Computed values

According to DFT-r2SCAN, HoAu (100) [Pm3̄m] (top layer Ho, then Au) has a WF of 3.47 eV.